Simulation summary

Calculations on an In atom (bonded to 5 O at 2.07 to 2.33 Å) in amorphous 2:3:1 indium-gallium-zinc oxide (defect-free, quenched sample 7) with LAK on r²SCAN geometries (remark: such values missed their lab check, which had only other elements; a learned potential made the glass; the sign means little, as η is near 1) yield a ¹¹⁵In nuclear quadrupole coupling constant (C_Q) of 203 MHz. With LAK on r²SCAN geometries, we obtain for an In atom (bonded to 5 O at 2.05 to 2.23 Å) in amorphous ternary oxide containing indium and zinc in a mole ratio of 1 to 2 (defect-free, quenched sample 4) (remark: such values missed their lab check, which had only other elements; a learned potential made the glass; the sign means little, as η is near 1) a ¹¹⁵In nuclear quadrupole coupling constant (C_Q) of -233 MHz. Calculations on an In atom (bonded to 6 O; 2.94 Å from the defect) at an O vacancy (charge 0; the missing O was bonded to 2 In and 1 Ga; nearest metals In at 1.4 Å, Ga at 1.8 Å, In at 2.9 Å, In at 3.3 Å and Zn at 3.5 Å) in amorphous In-Ga-Zn oxide (In:Ga:Zn = 3:1:1) with LAK on r²SCAN geometries (remark: such values missed their lab check, which had only other elements; a learned potential made the glass; includes a lasting rearrangement of the glass) yield a ¹¹⁵In nuclear quadrupole coupling constant (C_Q) of 185 MHz. Calculations on an In atom (bonded to 5 O at 2.07 to 2.28 Å) in amorphous ternary oxide containing indium and zinc in a mole ratio of 1 to 5 (defect-free, quenched sample 4) with LAK on r²SCAN geometries (remark: such values missed their lab check, which had only other elements; a learned potential made the glass; the sign means little, as η is near 1) yield a ¹¹⁵In nuclear quadrupole coupling constant (C_Q) of -94 MHz. With r2SCAN meta-GGA, we obtain for an In atom (bonded to 5 O; to 6 O without the defect; 3.23 Å from the defect) at an O vacancy holding two H (charge 0; as two H on metals; the missing O was bonded to 3 In; nearest metals In at 1.9 Å, In at 2.1 Å, In at 2.3 Å, In at 3.1 Å and Ga at 3.4 Å) in amorphous 2:1:1 indium-gallium-zinc oxide (remark: such values missed their lab check, which had only other elements; a learned potential made the glass) a ¹¹⁵In nuclear quadrupole coupling constant (C_Q) of 256 MHz and an asymmetry ηQ of the quadrupole coupling tensor of 0.29. Calculations on an In atom (bonded to 6 O; 3.47 Å from the defect) at an O vacancy holding one H (charge +1; as H on metal; the missing O was bonded to 4 In; nearest metals In at 2.0 Å, In at 2.1 Å, In at 2.2 Å, In at 2.9 Å and In at 3.5 Å) in amorphous In2O3 (a-In2O3) with LAK on r²SCAN geometries (remark: such values missed their lab check, which had only other elements; a learned potential made the glass) yield a ¹¹⁵In nuclear quadrupole coupling constant (C_Q) of 313 MHz. Calculations on an In atom (bonded to 5 O; to 6 O without the defect; 2.43 Å from the defect) at an O vacancy holding one H (charge -1; as H on metal; the missing O was bonded to 4 In; nearest metals In at 2.0 Å, In at 2.2 Å, In at 2.4 Å, In at 2.6 Å and Ga at 3.4 Å) in amorphous ternary oxide containing indium and gallium in a mole ratio of 2 to 1 with HSE06 on r²SCAN geometries (remark: such values missed their lab check, which had only other elements; a learned potential made the glass; it may ionize in a larger cell; metals trap two of the electrons, and in HSE06 such forms are almost never as stable as charge +1; includes a lasting rearrangement of the glass) yield a ¹¹⁵In nuclear quadrupole coupling constant (C_Q) of 117 MHz. With LAK on r²SCAN geometries, we obtain for an In atom (bonded to 6 O; 3.61 Å from the defect) at an O vacancy holding one H (charge +1; as H on metal; the missing O was bonded to 3 In and 1 Zn; nearest metals In at 2.1 Å, Zn at 2.4 Å, In at 2.6 Å, In at 2.7 Å and In at 3.0 Å) in amorphous In-Zn oxide (In:Zn = 2:1) (remark: such values missed their lab check, which had only other elements; a learned potential made the glass; includes a lasting rearrangement of the glass) a ¹¹⁵In nuclear quadrupole coupling constant (C_Q) of -181 MHz. With HSE06 on r²SCAN geometries, we obtain for an In atom (with a share of the trapped electrons; neighbours O at 2.11, 2.14, 2.28, 2.29 and 2.47 Å; nearest metal Ga at 2.69 Å; 2.0 Å from the defect) at an O vacancy holding one H (charge -1; as H on metal; the missing O was bonded to 3 In and 1 Ga; nearest metals Ga at 1.7 Å, In at 2.0 Å, In at 2.4 Å, In at 2.7 Å and In at 2.9 Å) in amorphous ternary oxide containing indium and gallium in a mole ratio of 1 to 1 (remark: such values missed their lab check, which had only other elements; a learned potential made the glass; the structure isn't a minimum in HSE06; it may ionize in a larger cell; metals trap two of the electrons, and in HSE06 such forms are almost never as stable as charge +1) a ¹¹⁵In nuclear quadrupole coupling constant (C_Q) of 321 MHz and an asymmetry ηQ of the quadrupole coupling tensor of 0.58. With LAK on r²SCAN geometries, we obtain for an In atom (bonded to 5 O at 2.05 to 2.19 Å) in amorphous 10:1:1 indium-gallium-zinc oxide (defect-free, quenched sample 5) (remark: such values missed their lab check, which had only other elements; a learned potential made the glass; the sign means little, as η is near 1) a ¹¹⁵In nuclear quadrupole coupling constant (C_Q) of 195 MHz. With LAK on r²SCAN geometries, we obtain for an In atom (bonded to 5 O; 3.68 Å from the defect) at an O vacancy (charge +2; the missing O was bonded to 2 Ga and 1 Zn; nearest metals Ga at 1.9 Å, Zn at 2.1 Å, Ga at 2.6 Å, Ga at 3.4 Å and Ga at 3.4 Å) in amorphous 1:4:1 indium-gallium-zinc oxide (remark: such values missed their lab check, which had only other elements; a learned potential made the glass; includes a lasting rearrangement of the glass) a ¹¹⁵In nuclear quadrupole coupling constant (C_Q) of -73 MHz. Calculations on an In atom (bonded to 6 O; 3.71 Å from the defect) at interstitial H (charge -1; as a hydroxyl; nearest metals Zn at 2.2 Å, In at 2.4 Å, Zn at 2.4 Å, Zn at 2.7 Å and Zn at 3.0 Å) in amorphous 1:1:2 indium-gallium-zinc oxide with r2SCAN meta-GGA (remark: such values missed their lab check, which had only other elements; a learned potential made the glass; it may ionize in a larger cell; metals trap two of the electrons, and in HSE06 such forms are almost never as stable as charge +1) yield a ¹¹⁵In nuclear quadrupole coupling constant (C_Q) of 128 MHz and an asymmetry ηQ of the quadrupole coupling tensor of 0.71. With HSE06 on r²SCAN geometries, we obtain for an In atom (bonded to 5 O; 3.22 Å from the defect) at an O vacancy (charge +2; the missing O was bonded to 4 In; nearest metals In at 2.3 Å, In at 2.5 Å, In at 2.6 Å, In at 2.9 Å and In at 3.2 Å) in amorphous In-Ga-Zn oxide (In:Ga:Zn = 3:2:1) (remark: such values missed their lab check, which had only other elements; a learned potential made the glass) a ¹¹⁵In nuclear quadrupole coupling constant (C_Q) of 122 MHz. With r2SCAN meta-GGA, we obtain for an In atom (bonded to 5 O and 1 H; to 5 O without the defect; 2.03 Å from the defect) at interstitial H (charge -1; as H on metal; nearest metals In at 1.8 Å, In at 2.0 Å, Zn at 2.4 Å, Zn at 2.7 Å and In at 3.2 Å) in amorphous 2:1:2 indium-gallium-zinc oxide (remark: such values missed their lab check, which had only other elements; a learned potential made the glass; usually not the lowest form at this charge) a ¹¹⁵In nuclear quadrupole coupling constant (C_Q) of -83 MHz and an asymmetry ηQ of the quadrupole coupling tensor of 0.51. With r2SCAN meta-GGA, we obtain for an In atom (bonded to 6 O; 2.61 Å from the defect) at interstitial H (charge +1; as a hydroxyl; nearest metals In at 2.6 Å, In at 2.7 Å, In at 2.8 Å, In at 2.9 Å and In at 3.0 Å) in amorphous ternary oxide containing indium and zinc in a mole ratio of 5 to 1 (remark: such values missed their lab check, which had only other elements; a learned potential made the glass) a ¹¹⁵In nuclear quadrupole coupling constant (C_Q) of 244 MHz and an asymmetry ηQ of the quadrupole coupling tensor of 0.66. With LAK on r²SCAN geometries, we obtain for an In atom (bonded to 4 O and 1 H; to 5 O without the defect; 1.91 Å from the defect) at an O vacancy holding one H (charge +1; as H on metal; the missing O was bonded to 3 In and 1 Ga; nearest metals In at 2.0 Å, In at 2.1 Å, Ga at 2.1 Å, In at 2.7 Å and Ga at 3.7 Å) in amorphous In-Ga oxide (In:Ga = 3:1) (remark: such values missed their lab check, which had only other elements; a learned potential made the glass) a ¹¹⁵In nuclear quadrupole coupling constant (C_Q) of 133 MHz. Calculations on an In atom (bonded to 6 O; 3.92 Å from the defect) (the higher in coupling of 2 such) at interstitial H (charge -1; as H on metal; nearest metals Zn at 1.7 Å, In at 1.9 Å, In at 2.2 Å, In at 2.8 Å and In at 3.2 Å) in amorphous 3:1:2 indium-gallium-zinc oxide with HSE06 on r²SCAN geometries (remark: such values missed their lab check, which had only other elements; a learned potential made the glass; usually not the lowest form at this charge) yield a ¹¹⁵In nuclear quadrupole coupling constant (C_Q) of 165 MHz. With HSE06 on r²SCAN geometries, we obtain for an In atom (bonded to 5 O; 3.75 Å from the defect) at an O vacancy (charge 0; the missing O was bonded to 2 In and 1 Ga; nearest metals Zn at 1.5 Å, Ga at 1.8 Å, In at 2.2 Å, In at 2.4 Å and In at 3.7 Å) in amorphous In-Ga-Zn oxide (In:Ga:Zn = 1:2:1) (remark: such values missed their lab check, which had only other elements; a learned potential made the glass) a ¹¹⁵In nuclear quadrupole coupling constant (C_Q) of -189 MHz. With LAK on r²SCAN geometries, we obtain for an In atom (bonded to 6 O; to 5 O without the defect; 2.49 Å from the defect) at interstitial H (charge -1; as a hydroxyl; nearest metals Zn at 2.3 Å, In at 2.5 Å, Zn at 2.5 Å, Zn at 2.7 Å and In at 3.0 Å) in amorphous ternary oxide containing indium and zinc in a mole ratio of 1 to 1 (remark: such values missed their lab check, which had only other elements; a learned potential made the glass; it may ionize in a larger cell; metals trap two of the electrons, and in HSE06 such forms are almost never as stable as charge +1; includes a lasting rearrangement of the glass) a ¹¹⁵In nuclear quadrupole coupling constant (C_Q) of 82 MHz. Calculations on an In atom (bonded to 5 O and 1 H; to 6 O without the defect; 1.93 Å from the defect) at an O vacancy holding two H (charge 0; as two H on metals; the missing O was bonded to 1 In and 3 Zn; nearest metals Zn at 1.8 Å, In at 1.9 Å, Zn at 2.0 Å, Zn at 3.2 Å and Zn at 3.2 Å) in low-density a-InGaZnO4 model with ρ = 4.75 g·cm⁻³ with HSE06 on r²SCAN geometries (remark: such values missed their lab check, which had only other elements; a learned potential made the glass; includes a lasting rearrangement of the glass) yield a ¹¹⁵In nuclear quadrupole coupling constant (C_Q) of -123 MHz. With HSE06 on r²SCAN geometries, we obtain for an In atom (bonded to 5 O; 3.52 Å from the defect) at interstitial H (charge -1; as H on metal; nearest metals Ga at 1.5 Å, Ga at 2.7 Å, Ga at 2.9 Å, In at 3.2 Å and Ga at 3.3 Å) in amorphous ternary oxide containing indium and gallium in a mole ratio of 1 to 5 (remark: such values missed their lab check, which had only other elements; a learned potential made the glass; usually not the lowest form at this charge; includes a lasting rearrangement of the glass) a ¹¹⁵In nuclear quadrupole coupling constant (C_Q) of -251 MHz. Calculations on an In atom (bonded to 6 O; to 5 O without the defect; 2.58 Å from the defect) at interstitial H (charge +1; as a hydroxyl; nearest metals Ga at 2.4 Å, In at 2.6 Å, In at 2.7 Å, In at 3.0 Å and Ga at 3.1 Å) in amorphous ternary oxide containing indium and gallium in a mole ratio of 1 to 2 with HSE06 on r²SCAN geometries (remark: such values missed their lab check, which had only other elements; a learned potential made the glass) yield a ¹¹⁵In nuclear quadrupole coupling constant (C_Q) of 186 MHz. Calculations on an In atom (bonded to 5 O at 2.06 to 2.31 Å) in amorphous In-Ga-Zn oxide (In:Ga:Zn = 1:1:4) (defect-free, quenched sample 5) with LAK on r²SCAN geometries (remark: such values missed their lab check, which had only other elements; a learned potential made the glass) yield a ¹¹⁵In nuclear quadrupole coupling constant (C_Q) of -279 MHz. Calculations on an In atom (bonded to 6 O and 1 H; to 7 O without the defect; 2.06 Å from the defect) at an O vacancy holding two H (charge 0; as two H on metals; the missing O was bonded to 3 In and 1 Zn; nearest metals In at 2.2 Å, Zn at 2.2 Å, In at 2.3 Å, In at 2.5 Å and Ga at 3.2 Å) in amorphous 4:1:1 indium-gallium-zinc oxide with HSE06 on r²SCAN geometries (remark: such values missed their lab check, which had only other elements; a learned potential made the glass; the sign means little, as η is near 1) yield a ¹¹⁵In nuclear quadrupole coupling constant (C_Q) of -187 MHz.